compound, symmetry, functional, bulk modulus B [GPa]
La2AsSb, P4/mmm, PBEsol, 63